First-principles data

We ran r²SCAN+rVV10 on a C atom (in C8H21HfO4; bonded to 2 H, O and C; C-O 1.41 Å, C-C 1.52 Å; one of 3 alike) of reacted Hf(OEt)4 (turned into C8H21HfO4 (with H from the slab, on Ru)) on H-covered Ru(0001) (θ = 1 ML, fcc sites) (surface concentration Γ = 0.63 nm⁻²) (remark: other products may be lower) and found that its carbon–hydrogen bond length is 1.10 Å and its z − z(top heavy atom of the adsorbate-free surface) is 4.1 Å.

When a C atom (bonded to 3 H and C; one of 4 alike) of intact adsorbed Si(OEt)4 on bare (001) surface of C54-TiSi2 (surface concentration Γ = 0.64 nm⁻²) is calculated with r²SCAN+rVV10 (remark: the thin slab distorts; the surface is metastable, as it has a lower form), the carbon–hydrogen bond length is 1.09 Å, the C–C bond length is 1.51 Å and the z − z(top heavy atom of the adsorbate-free surface) is 3.6 Å.

When a C atom (bonded to H and 2 C; one of 3 alike) of intact adsorbed phenol on bare Si(100), with buckled dimers (p(2×2)) (coverage 0.85 per nm²) is calculated with r²SCAN+rVV10, the carbon–hydrogen bond length is 1.08 Å, the minimum bond distance r_min(C–C) is 1.34 Å, the C-C bond length (max) is 1.50 Å and the z − z(top heavy atom of the adsorbate-free surface) is 2.2 Å.

We ran r²SCAN+rVV10 on a C atom (in a molecule with no bond to the surface; bonded to 3 H and C) of intact adsorbed acetic acid on OH-terminated α-quartz SiO2(0001) with 9.7 OH nm⁻² as geminal silanols (surface concentration Γ = 0.70 nm⁻²) and found that its carbon–hydrogen bond length is 1.09 Å, its C–C bond length is 1.49 Å and its z − z(top heavy atom of the adsorbate-free surface) is 2.9 Å.

We ran r²SCAN+rVV10 on a C atom (bonded to 2 H and 2 F) of intact adsorbed CH2F2 on amorphous HfO2 with 6.7 OH groups/nm² (surface concentration Γ = 0.84 nm⁻²) (remark: one small patch, and a learned potential made the glass) and found that its carbon–hydrogen bond length is 1.09 Å, its shortest C-F bond distance is 1.36 Å, its maximum bond distance r_max(C–F) is 1.39 Å and its z − z(top heavy atom of the adsorbate-free surface) is -1.1 Å.

We ran r²SCAN+rVV10 on a C atom (bonded to 3 H and Si; one of 2 alike) of intact adsorbed SiH2Me2 on bare Cu(111) surface (surface concentration Γ = 1.14 nm⁻²) and found that its carbon–hydrogen bond length is 1.09 Å, its carbon–silicon bond length is 1.87 Å and its z − z(top heavy atom of the adsorbate-free surface) is 3.2 Å.

We ran r²SCAN+rVV10 on a C atom (bonded to 3 H and S) of intact adsorbed MeSH on bare Ge(100), with buckled dimers (p(2×2)) (coverage 0.78 per nm²) and found that its carbon–hydrogen bond length is 1.09 Å, its carbon–sulfur bond length is 1.81 Å and its z − z(top heavy atom of the adsorbate-free surface) is 1.5 Å.

When a C atom (bonded to H, N and C, and to Pt of the surface; one of 2 alike) of intact adsorbed pyridine on bare Pt(111) surface (surface concentration Γ = 0.94 nm⁻²) is calculated with r²SCAN+rVV10, the carbon–hydrogen bond length is 1.09 Å, the carbon–nitrogen bond length is 1.39 Å, the C–C bond length is 1.43 Å, the carbon–platinum bond distance to the surface is 2.20 Å and the z − z(top heavy atom of the adsorbate-free surface) is 2.1 Å.

We ran r²SCAN+rVV10 on a C atom (in C2H5; bonded to 2 H and C, and to O of the surface) of reacted ZnEt2 (split into C2H5Zn (on Cu and O) and C2H5O (with O from the slab, with no bond to the surface)) on pristine Cu2O (111) facet (surface concentration Γ = 0.81 nm⁻²) (remark: another termination may be more stable; the surface is metastable, as it has a lower form; includes a rearrangement of the slab; other products may be lower) and found that its carbon–hydrogen bond length is 1.10 Å, its C–C bond length is 1.51 Å, its carbon–oxygen bond distance to the surface is 1.44 Å and its z − z(top heavy atom of the adsorbate-free surface) is 2.0 Å.

We ran r²SCAN+rVV10 on a C atom (in C5H9N2, which has no bond to the surface; bonded to H and 2 N) of reacted 1,3-dimethylimidazol-2-ylidene (turned into C5H9N2 (with H from the slab, with no bond to the surface)) on hydroxylated anatase TiO2(001) surface (4.7 terminal OH/nm²) (surface concentration Γ = 0.78 nm⁻²) (remark: the real surface's full reconstruction is left out; other products may be lower) and found that its carbon–hydrogen bond length is 1.08 Å, its carbon–nitrogen bond length is 1.33 Å and its z − z(top heavy atom of the adsorbate-free surface) is 1.8 Å.

When a C atom (in CH3In; bonded to 3 H and In) of reacted InMe3 (split into CH3In (on N) and 2 × CH3 (on Si)) on bare β-Si3N4(10-10) (coverage 0.76 per nm²) is calculated with r²SCAN+rVV10 (remark: other products may be lower), the carbon–hydrogen bond length is 1.09 Å, the carbon–indium bond length is 2.12 Å and the z − z(top heavy atom of the adsorbate-free surface) is 3.6 Å.